amorphous In-Ga-Zn oxide (In:Ga:Zn = 1:3:2), Zn atom (bonded to 5 O; 3.80 Å from the defect) at interstitial H (charge -1; as H on metal; nearest metals Zn at 1.7 Å, Zn at 2.1 Å, Ga at 2.5 Å, In at 3.2 Å and Zn at 3.4 Å)
functional: HSE06 on r2SCAN geometries
remark: such values missed their lab check; a learned potential made the glass; usually not the lowest form at this charge
electric quadrupole interaction constant C_Q(⁶⁷Zn): -21.9 MHz

amorphous InGaZnO_x (In/Ga/Zn molar ratio 4/2/3), Zn atom (neighbours O at 1.85, 1.87 and 1.91 Å; nearest metal In at 3.01 Å; 2.28 Å from the defect) at an O vacancy (charge +2; the missing O was bonded to 1 In, 1 Ga and 2 Zn; nearest metals Zn at 2.3 Å, Zn at 2.3 Å, Ga at 2.9 Å, Ga at 3.2 Å and In at 3.7 Å)
functional: HSE06 on r2SCAN geometries
remark: such values missed their lab check; a learned potential made the glass; includes a lasting rearrangement of the glass
electric quadrupole interaction constant C_Q(⁶⁷Zn): 60.0 MHz
asymmetry parameter η of the electric field gradient tensor: 0.23

amorphous InGaZnO_x (In/Ga/Zn molar ratio 5/1/6), Zn atom (bonded to 4 O at 1.98 to 2.08 Å), defect-free, melt-quenched sample 4
functional: LAK on r2SCAN geometries
remark: such values missed their lab check; a learned potential made the glass
electric quadrupole interaction constant C_Q(⁶⁷Zn): 12.9 MHz

amorphous InGaZnO_x (In/Ga/Zn molar ratio 2/1/3), Zn atom (bonded to 5 O; to 6 O without the defect; 2.51 Å from the defect) at an O vacancy (charge +2; the missing O was bonded to 2 In and 2 Zn; nearest metals Zn at 2.5 Å, Zn at 2.5 Å, In at 2.5 Å, In at 3.0 Å and Zn at 3.1 Å)
functional: HSE06 on r2SCAN geometries
remark: such values missed their lab check; a learned potential made the glass
electric quadrupole interaction constant C_Q(⁶⁷Zn): 21.1 MHz

amorphous InGaZnO_x (In/Ga/Zn molar ratio 1/1/2), Zn atom (bonded to 4 O at 1.91 to 2.23 Å), defect-free, melt-quenched sample 1
functional: r2SCAN with semicore states
remark: such values missed their lab check; a learned potential made the glass
electric quadrupole interaction constant C_Q(⁶⁷Zn): 31.4 MHz

amorphous In-Zn oxide (In:Zn = 1:3), Zn atom (bonded to 4 O; 3.24 Å from the defect) at interstitial H (charge -1; as H on metal; nearest metals Zn at 1.7 Å, Zn at 1.7 Å, Zn at 2.5 Å, Zn at 2.7 Å and Zn at 2.8 Å)
functional: LAK on r2SCAN geometries
remark: such values missed their lab check; a learned potential made the glass; usually not the lowest form at this charge
electric quadrupole interaction constant C_Q(⁶⁷Zn): 25.6 MHz

amorphous ternary oxide containing gallium and zinc in a mole ratio of 1 to 5, Zn atom (bonded to 4 O; 3.31 Å from the defect) at interstitial H (charge -1; as H on metal; nearest metals Zn at 1.6 Å, Zn at 2.7 Å, Zn at 2.8 Å, Zn at 3.0 Å and Zn at 3.2 Å)
functional: HSE06 on r2SCAN geometries
remark: such values missed their lab check; a learned potential made the glass; usually not the lowest form at this charge; includes a lasting rearrangement of the glass
electric quadrupole interaction constant C_Q(⁶⁷Zn): -22.2 MHz

amorphous InGaZnO_x (In/Ga/Zn molar ratio 1/1/4), Zn atom (bonded to 4 O at 1.89 to 2.05 Å), defect-free, melt-quenched sample 2
functional: r2SCAN with semicore states
remark: such values missed their lab check; a learned potential made the glass
electric quadrupole interaction constant C_Q(⁶⁷Zn): -21.7 MHz

amorphous InGaZnO4 (cooled at 3 K/ps), Zn atom (neighbours O at 1.87, 1.89 and 1.97 Å; nearest metal Ga at 2.95 Å; 2.3 Å from the defect) at an O vacancy (charge +2; the missing O was bonded to 1 In, 1 Ga and 1 Zn; nearest metals Zn at 2.3 Å, Zn at 2.8 Å, Ga at 3.0 Å, Ga at 3.0 Å and In at 3.2 Å)
functional: HSE06 on r2SCAN geometries
remark: such values missed their lab check; a learned potential made the glass
electric quadrupole interaction constant C_Q(⁶⁷Zn): 55.1 MHz
asymmetry parameter η of the electric field gradient tensor: 0.37

amorphous InGaZnO_x (In/Ga/Zn molar ratio 3/1/1), Zn atom (bonded to 4 O; 3.49 Å from the defect) at an O vacancy (charge +2; the missing O was bonded to 1 In and 3 Zn; nearest metals Zn at 2.2 Å, Zn at 2.6 Å, In at 2.7 Å, Zn at 2.7 Å and Zn at 3.3 Å)
functional: HSE06 on r2SCAN geometries
remark: such values missed their lab check; a learned potential made the glass
electric quadrupole interaction constant C_Q(⁶⁷Zn): 38.3 MHz

amorphous ternary oxide containing indium and zinc in a mole ratio of 1 to 2, Zn atom (neighbours O at 1.93, 1.97 and 1.99 Å; H at 1.60 Å; nearest metal In at 2.82 Å; 1.6 Å from the defect) at interstitial H (charge -1; as H on metal; nearest metals Zn at 1.6 Å, In at 2.0 Å, Zn at 2.3 Å, Zn at 2.8 Å and In at 3.3 Å)
functional: HSE06 on r2SCAN geometries
remark: such values missed their lab check; a learned potential made the glass; usually not the lowest form at this charge
electric quadrupole interaction constant C_Q(⁶⁷Zn): 16.5 MHz
asymmetry parameter η of the electric field gradient tensor: 0.88

amorphous InGaZnO_x (In/Ga/Zn molar ratio 5/1/3), Zn atom (bonded to 4 O at 1.91 to 2.08 Å), defect-free, melt-quenched sample 1
functional: HSE06 on r2SCAN geometries
remark: such values missed their lab check; a learned potential made the glass
electric quadrupole interaction constant C_Q(⁶⁷Zn): 11.6 MHz

amorphous InGaZnO_x (In/Ga/Zn molar ratio 3/1/2), Zn atom (bonded to 4 O; 2.93 Å from the defect) at an O vacancy (charge 0; the missing O was bonded to 2 In, 1 Ga and 1 Zn; nearest metals In at 1.5 Å, In at 1.7 Å, Ga at 2.3 Å, Zn at 2.9 Å and Ga at 3.4 Å)
functional: r2SCAN meta-GGA
remark: such values missed their lab check; a learned potential made the glass; includes a lasting rearrangement of the glass
electric quadrupole interaction constant C_Q(⁶⁷Zn): -28.0 MHz
asymmetry parameter η of the electric field gradient tensor: 0.72

amorphous ternary oxide containing indium and zinc in a mole ratio of 1 to 1, Zn atom (bonded to 4 O; 3.14 Å from the defect) at an O vacancy holding two H (charge 0; as two H on metals; the missing O was bonded to 2 In and 1 Zn; nearest metals Zn at 1.9 Å, In at 2.0 Å, In at 2.1 Å, In at 3.1 Å and In at 3.4 Å)
functional: r2SCAN meta-GGA
remark: such values missed their lab check; a learned potential made the glass; includes a lasting rearrangement of the glass
electric quadrupole interaction constant C_Q(⁶⁷Zn): 29.1 MHz
asymmetry parameter η of the electric field gradient tensor: 0.02

amorphous ternary oxide containing gallium and zinc in a mole ratio of 5 to 1, Zn atom (bonded to 4 O; 3.59 Å from the defect) at an O vacancy (charge +2; the missing O was bonded to 3 Ga; nearest metals Ga at 2.3 Å, Ga at 2.3 Å, Ga at 2.6 Å, Ga at 2.8 Å and Ga at 3.5 Å)
functional: HSE06 on r2SCAN geometries
remark: such values missed their lab check; a learned potential made the glass; the sign means little, as η is near 1
electric quadrupole interaction constant C_Q(⁶⁷Zn): 36.9 MHz

amorphous InGaZnO_x (In/Ga/Zn molar ratio 4/1/1), Zn atom (bonded to 5 O at 1.94 to 2.19 Å), defect-free, melt-quenched sample 2
functional: HSE06 on r2SCAN geometries
remark: such values missed their lab check; a learned potential made the glass
electric quadrupole interaction constant C_Q(⁶⁷Zn): 30.6 MHz